Computed values

Crystal & Symmetry & Case & Method & Remark & Result \\
\hline
bare AlN(10-10) & - & ordered monolayer of the alcohol C12H26O (R-OH → RO* + H*, R = dodecyl, H* on a surface anion) & r2SCAN+rVV10 on rev-vdW-DF2 geometries & not checked against measurements; a small difference, which magnifies errors & ΔE_rxn per additional molecule for a coverage change from 2.59 to 3.24 nm⁻² (exothermic if negative) -4.2 eV; ΔE_rxn per additional molecule for a coverage change from 3.24 to 4.32 nm⁻² (exothermic if negative) -4.3 eV \\
reaction S(O)2(OH)(OOH) + SiH4 → H2SO4 + SiH3(OH) in aqueous solution & - & purely implicit solvation in pure water, undissociated molecules at 1 M & PBE0-D3(BJ)/SMD//B3LYP-D4 & checked against only a few measurements & free-energy change ΔG from reactants to products at 25 °C -428.2 kJ mol⁻¹ \\
α-PdCl2(110) & - & reaction Pd* + 2 Cl* + 2 Hacac(g) → Pd vacancy + Pd(acac)2(g) + 2 HCl(g) at a top Pd atom (originally bonded to 4 Cl), lateral cell area of 1.55 nm² & RPBE//r2SCAN+rVV10 & r2SCAN+rVV10 missed its lab check on which materials etch & overall reaction energy per removed atom 1.53 eV \\
RhSi & Pnma & W migration by the vacancy mechanism, on Rh's site, paired with a vacancy of Rh, axes b < a < c & optB86b-vdW on r2SCAN geometries & the same calculation in r2SCAN missed its lab check; an upper bound & activation energy of diffusion at a fixed vacancy concentration 2.42 eV \\